Calculated properties

We ran transition-state theory on r2SCAN+rVV10 with PBEsol's prefactor on the isolated Ti adatom on Hf(0001) at an A step (square microfacet) (remark: this method missed its lab check on barriers; the slab's magnetism may be an artefact; the prefactor is assumed, and may be tenfold off) and found that its rate per path of descending the step by exchange (25 °C) is 0.023 s⁻¹, its rate per path of descending the step by exchange (100 °C) is 14 s⁻¹, its rate per path of descending the step by exchange (250 °C) is 22000 s⁻¹ and its rate per path of descending the step by exchange (400 °C) is 1.3e+06 s⁻¹. When a single chromium adatom at the B-type step edge, with its triangular microfacet, on copper (111) is calculated with transition-state theory on r2SCAN+rVV10 (remark: this method missed its lab check on barriers; the prefactor is assumed, and may be tenfold off), the rate per path of descending the step by exchange (25 °C) is 2.3e+07 s⁻¹, the rate per path of descending the step by exchange (100 °C) is 2.1e+08 s⁻¹, the rate per path of descending the step by exchange (250 °C) is 2.7e+09 s⁻¹ and the rate per path of descending the step by exchange (400 °C) is 1.1e+10 s⁻¹. When a single aluminum adatom at the B-type step edge, with its triangular microfacet, on iridium (111) is calculated with transition-state theory on r2SCAN+rVV10 (remark: this method missed its lab check on barriers; the program warned about an electronic state; the prefactor is assumed, and may be tenfold off), the rate per path of descending the step by exchange (25 °C) is 20 s⁻¹, the rate per path of descending the step by exchange (100 °C) is 3800 s⁻¹, the rate per path of descending the step by exchange (250 °C) is 1.5e+06 s⁻¹ and the rate per path of descending the step by exchange (400 °C) is 4.3e+07 s⁻¹. When a single Ni adatom at a B step (with a triangular microfacet) of Ru(0001) is calculated with transition-state theory on RPBE with PBEsol's prefactor (remark: the same calculation in r2SCAN+rVV10 missed its lab check on barriers; the prefactor is assumed, and may be tenfold off), the rate per path of descending the step by exchange (25 °C) is 0.00055 s⁻¹, the rate per path of descending the step by exchange (100 °C) is 0.82 s⁻¹, the rate per path of descending the step by exchange (250 °C) is 3400 s⁻¹ and the rate per path of descending the step by exchange (400 °C) is 340000 s⁻¹. We ran transition-state theory on RPBE with PBEsol's prefactor on a single Ti adatom at a B step (with a triangular microfacet) of Pd(111) (remark: the same calculation in r2SCAN+rVV10 missed its lab check on barriers; the adatom is metastable, as it's lower once it enters or rearranges the surface; the saddle is unconfirmed; the slab's magnetism may be an artefact; the prefactor is assumed, and may be tenfold off) and found that its rate per path of descending the step by exchange (25 °C) is 1.8e+11 s⁻¹. We ran transition-state theory on r2SCAN+rVV10 with RPBE's prefactor on a single Ru adatom at a B step (with a triangular microfacet) of fcc Co(111) (remark: this method missed its lab check on barriers; the prefactor is assumed, and may be tenfold off) and found that its rate per path of descending the step by exchange (25 °C) is 2.9e+09 s⁻¹, its rate per path of descending the step by exchange (100 °C) is 1.1e+10 s⁻¹ and its rate per path of descending the step by exchange (250 °C) is 4.9e+10 s⁻¹. When the isolated Cr adatom on Au(111) at an A step (square microfacet) is calculated with transition-state theory on r2SCAN+rVV10 (remark: this method missed its lab check on barriers; the prefactor is assumed, and may be tenfold off; only a scale, as the barrier is under 3 kT), the rate per path of descending the step by exchange (400 °C) is 1.1e+11 s⁻¹.